r2SCAN meta-GGA predicts that the Σ3 (55-1)/(117)[1-10] asymmetric tilt grain boundary in fcc Ag (remark: a lower structure may exist) has a shortest Ag-Ag distance of 2.78 Å.